First-principles data

1. NaLiV2O6 (space group R3): G0W0 from r²SCAN computed G0W0+SOC direct band gap 4.24 eV, lowest direct bandgap relative to the fundamental bandgap (one-shot GW with spin-orbit interaction) 0.27 eV